Calculated properties

Calculations on InAl3O6 (Cm) with DFT-PBE yield a calculated direct band gap of 2.574 eV.
With DFT-PBEsol, we obtain for RuNiSi4 (No. 166) (at 7.5 gigapascals) a DOS near EF (about ±0.2 eV) of 0.328 states/eV per atom.
With bond-order (force field), we obtain for Cd2TeSe (No. 8) (ε_[010] = +3%, uniaxial) an average volume per atom of 31 A^3/atom.
Calculations on Hf2SSe2Te (No. 8) (ε_[001] = +1.2%, uniaxial) with PBE+D3(BJ) (remark: doubtful) yield a DOS near EF (about ±0.4 eV) of 0.149 states/eV per atom.
Calculations on MgZnHgTe3 (No. 44) ((001) in-plane biaxial strain of +2%) with SCAN yield a hole effective mass (harmonic mean over directions) of 0.200 m₀.
Calculations on Ga3AlP2As2 (Pmm2) (+2% uniaxial strain along [001]) with PET-OMat-S (machine-learned potential) yield a strain-induced change in total energy of 2.280 meV atom⁻¹ and an applied uniaxial stress (σ > 0 for tension) of 1.666 GPa.
With DFT (LDA), we obtain for Ge7C (No. 31) an average volume per atom of 19 A^3/atom.
Calculations on LaCoPS (No. 129) with MACE-MPA-0 (machine-learned potential) yield a softest optical mode frequency at q = 0 (negative if unstable) of 84.62 cm⁻¹.
Calculations on Na2MgMn3O8 (R-3m) with PET-OMat-S (machine-learned potential) yield an elastic stiffness c44 of 34.92 GPa, an isotropic Poisson ratio (VRH) of 0.312, a speed of sound (longitudinal, polycrystalline) of 6.795 km/s, a transverse sound velocity vt of the polycrystalline aggregate of 3.548 km/s and a Debye characteristic temperature from elastic data of 525.0 K.
Calculations on Ba2Ca3As2O2 (No. 139) with DFT-r2SCAN yield a hole effective mass (harmonic mean over directions) of 0.903 m₀.
Calculations on TaWMo2P4 (No. 187) with WC yield an average volume per atom of 18 A^3/atom.
Calculations on Mo6PtAl (No. 115) with SevenNet-0 (machine-learned potential) yield a softest optical mode frequency at q = 0 (negative if unstable) of 66.37 cm⁻¹.
Calculations on Sn4S5Se3 (R3m) (+0.8% biaxial strain in the (0001) plane) with DFT (LDA) yield a unit cell dimension a of 7.417 Å, a c-axis length of 18.12 Å, a density ρ of 5.032 g/cm^3, a mean nearest-neighbour distance of 2.597 Å, a smallest first-neighbour distance of sulfur of 2.560 Å and a longest S bond length in the first coordination shell of 2.589 Å.
Calculations on TlGaSSe (No. 187) (uniaxial strain ∥ [11-20]: +3%, transverse dimensions constant) with rVV10 yield a strain-induced change in total energy of 4.615 meV atom⁻¹ and an applied uniaxial stress (σ > 0 for tension) of 1.762 GPa.
With PET-OMAD-S (machine-learned potential), we obtain for Ge9Si (No. 160) ((0001) biaxial strain, ε∥ = +2.4%, ε⊥ = 0) a strain-induced change in total energy of 12.71 meV atom⁻¹ and a direction-averaged in-plane stress σip (positive for tension) of 3.516 GPa.
Calculations on HfZrNb2O8 (No. 115) ((001) in-plane biaxial strain of +2%) with DFT-PBE yield a unit cell dimension a of 3.658 Å, a c-axis length of 10.23 Å, a density ρ of 7.080 g/cm^3, a mean nearest-neighbour distance of 2.076 Å, a smallest first-neighbour distance of zirconium of 2.092 Å and a longest Zr bond length in the first coordination shell of 2.092 Å.